First-principles data

Compound & Symmetry & System & Functional & Remark & Result & measured \\
\hline
Nb4As3P & Cm & Se substituting for P, 1 in 6 & GGA-PBEsol & - & density of states within about 0.4 eV of the Fermi level 0.278 states/eV per atom & - \\
w-boron nitride & P6₃mc, no. 186 & (11-20) surface plane, d_slab = 12.8 Å & GGA-PBEsol & - & calculated band gap 3.95 eV & bulk BN (hexagonal, P63/mmc): band gap 5.9 eV (direct) \\
tetragonal TaSiAs & P4/nmm, no. 129 & (100) surface plane, d_slab = 8.7 Å & GGA-PBEsol & - & mean distance to the nearest neighbour 2.565 Å; distance between the film's outermost nuclei 7.012 Å; shortest distance between two atoms 2.453 Å & - \\
orthorhombic NbRu₃Al₂ & Cmmm, no. 65 & (010) surface plane, d_slab = 6.4 Å & PET-OMat-S (machine-learned potential) & - & surface energy 2.12 J/m2 & - \\
HfPN3 & Amm2 & Si substituting for P, 1 in 6 & HSE & - & calculated widest gap near the Fermi level 2.074 eV; calculated gap between filled and empty levels 0.000 eV & - \\
MoReNi4 & C2/m & (100) surface, 11.5 Å film & GGA-PBE & - & mean distance to the nearest neighbour 2.522 Å; distance between the film's outermost nuclei 10.04 Å; shortest distance between two atoms 2.498 Å & - \\
NiAs-type chromium antimonide & P6₃/mmc, no. 194 & (11-20) surface plane, d_slab = 5.9 Å & SevenNet-0 (machine-learned potential) & - & surface energy 0.96 J/m2 & - \\
tetragonal Pt₂Cd₃InZn₂ & I4mm, no. 107 & - & GGA-PBEsol & - & energy of formation -0.16 eV/atom & - \\
MgZnSe2 & P3m1 & Br substituting for Se (next to 1 Mg and 3 Zn), under -0.8% of biaxial strain in the (0001) plane, 1 in 18 & GGA-PBE & doubtful: it includes the strain energy of another functional's geometry & substitution energy 1.58 eV & - \\
orthorhombic TaWMo & Fmm2, no. 42 & (010) surface plane, d_slab = 4.6 Å & PET-OMAD-S (machine-learned potential) & - & surface energy 2.89 J/m2 & - \\
trigonal ordered InSe₀.₅S₀.₅ & P-3m1, no. 164 & two-dimensional crystal, 1 monolayer & LDA & - & calculated band gap 1.52 eV & - \\
tetragonal BaIr₂P₂ & I4/mmm, no. 139 & Se_P, 1/10 substitution & GGA-PBEsol & - & lattice constant a 3.955 Å; lattice constant c 12.61 Å; mean distance from the doped site to its 4 nearest neighbours 2.748 Å; change in volume per atom 1.156 % & - \\